compound, space group, functional, average volume per atom [Å3/atom]
KPdTlAs₂, Cmcm, r2SCAN+rVV10, 27
CsCd₄P₃, P4/mmm, DFT-r2SCAN, 26